Calculated properties

1. CsNaN₄ (I4₁/amd, tetragonal): r²SCAN number of electrons in occupied 5p states per Cs atom 6.0, centre of gravity of the occupied Cs 5p states with respect to the Fermi energy -10.34 eV, number of electrons in occupied 2p states per N atom 3.4, centre of gravity of the occupied N 2p states with respect to the Fermi energy -7.50 eV
2. V2FePt (P4/mmm): r²SCAN ΔHf -0.29 eV per atom